Calculated properties

harmonic transition-state theory on r2SCAN+rVV10//rev-vdW-DF2 run on the reaction BN* → B* + N* on Al-terminated γ-TiAl(110) (remark: the same calculation in rev-vdW-DF2 missed its lab check on barriers; the slab's lower magnetic state isn't used) finished: decadic logarithm of the forward rate coefficient in s⁻¹ at 200 °C = 4.0, decadic logarithm of the forward rate coefficient in s⁻¹ at 300 °C = 5.6, decadic logarithm of the forward rate coefficient in s⁻¹ at 400 °C = 6.8, log10 of the backward rate constant in site⁻¹ s⁻¹ at 300 °C and unit coverages = 3.4
harmonic transition-state theory on rev-vdW-DF2 run on the reaction Ru(cyclo[CCHCHCHCH])(C2H5)(CO)2* → Ru(C2H5)(CO)2* + cyclo[CCHCHCHCH]* on Ru(0001) (remark: this method missed its lab check on barriers; a ligand is bound by another atom than usual) finished: decadic logarithm of the forward rate coefficient in s⁻¹ at 200 °C = 1.2, decadic logarithm of the forward rate coefficient in s⁻¹ at 300 °C = 3.3, decadic logarithm of the forward rate coefficient in s⁻¹ at 400 °C = 4.7